Computed values

gas-phase dissociation SiCl3(OSiMe3) → SiCl3 + OSiMe3
functional: CCSD(T)//ωB97X-D3(BJ)
remark: not checked against measurements
bond dissociation energy (BDE) at 0 K: 6.01 eV